First-principles data

At the DFT-PBE level, PtBe in Pm-3m shows a mass density of 14.70 g cm⁻³, an atomisation energy per atom of 5.37 eV atom⁻¹ and a total DOS at the Fermi energy of 0.45 per eV per atom.